Computed values

According to r2SCAN+rVV10, a (010)-oriented monoclinic K19BaOC8N16F3 surface [Cm, #8] (remark: may be polar) has an E_surf of 0.43 J/m².
According to r2SCAN+rVV10, a (302)-oriented cubic PtSiS surface [P2_13, #198] (remark: may be polar) has an E_surf of 1.79 J/m².
According to r²SCAN, a (100)-oriented monoclinic Cd7Mg8AgTe16 surface [Pm, #6] has an E_surf of 0.24 J/m².
At the r²SCAN level, a (001)-oriented triclinic Sn7CrSr8O24 surface [P-1, #2] shows an E_surf of 1.28 J/m².
At the r²SCAN level, a (10-1)-oriented monoclinic Cu2AgO4 surface [P2_1/c, #14] shows an E_surf of 0.55 J/m².
According to r2SCAN+rVV10, a (11-23)-oriented hexagonal Hg2Au surface [P6_3/mmc, #194] (remark: perhaps lowered by a distortion) has an E_surf of 0.46 J/m².
At the DFT-LDA level, a (120)-oriented tetragonal Sn4ZnPt5Pd4Sc5 surface [I-4, #82] shows an E_surf of 1.41 J/m².
According to r²SCAN, a (31-1)-oriented monoclinic RuLiO2 surface [C2/m, #12] has an E_surf of 1.15 J/m².
According to r2SCAN+rVV10, the (130) surface of Rb2PdTe2 [Immm] has an E_surf of 0.44 J/m².
According to r²SCAN, a (101)-oriented tetragonal Pt8Pd4Th surface [I4/mmm, #139] has an E_surf of 1.20 J/m².
At the r²SCAN level, a (211)-oriented cubic MoV surface [Pm-3m, #221] shows an E_surf of 3.15 J/m².
According to r²SCAN, a (10-14)-oriented rhombohedral MgSiN2 surface [R-3m, #166] has an E_surf of 1.12 J/m².
At the r²SCAN level, a (21-31)-oriented rhombohedral In6Ni21MgN7 surface [R-3, #148] (no spin) shows an E_surf of 1.31 J/m².
At the r²SCAN level, the (100) surface of Fe2MnAl [I4/mmm] shows an E_surf of 1.94 J/m².
According to r²SCAN, the (21-30) surface of Pt2SnSb [P-6m2] has an E_surf of 0.93 J/m².
According to r²SCAN, a (11-20)-oriented trigonal ScS2H surface [P3m1, #156] has an E_surf of 0.64 J/m².
At the r²SCAN level, a (113)-oriented triclinic Dy14In2O25 surface [P1, #1] shows an E_surf of 1.04 J/m².
According to r²SCAN, a (10-12)-oriented hexagonal Zn2Cu3RhCa6As6 surface [P-62m, #189] (remark: perhaps lowered by a distortion) has an E_surf of 0.95 J/m².
At the r²SCAN level, a (010)-oriented monoclinic NbTa3Sr2Ba2O14 surface [Cm, #8] shows an E_surf of 0.97 J/m².
At the r²SCAN level, a (21-30)-oriented hexagonal Zn3Ni2La surface [P6/mmm, #191] (no spin) shows an E_surf of 1.31 J/m².
According to r²SCAN, the (10-11) surface of Sc4InN3 [P63/mmc] has an E_surf of 1.58 J/m².
According to r²SCAN, a (100)-oriented monoclinic RhNiP6 surface [C2/m, #12] has an E_surf of 0.99 J/m².
According to r²SCAN, a (110)-oriented tetragonal Cd2Cu6Na4As4S13 surface [I-42m, #121] has an E_surf of 0.35 J/m².
At the r²SCAN level, a (130)-oriented tetragonal Zr2HfP surface [P4_2/n, #86] shows an E_surf of 1.92 J/m².